DFT results

aqueous-phase [Ca(C2H3O2)(OH)(H2O)4], distorted capped octahedral, singlet, ligand bound by 2 carboxyl O; ligand, in any protonation state: acetate
functional: B3LYP-D4/C-PCM with no outer waters
Ca–O(carboxy) bond length, shortest: 2.435 Å
maximum Ca–O(carboxyl) bond distance: 2.441 Å
r(Ca-OH): 2.302 Å
shortest Ca–O(aqua) bond length: 2.396 Å
longest Ca–OH2 bond length: 2.557 Å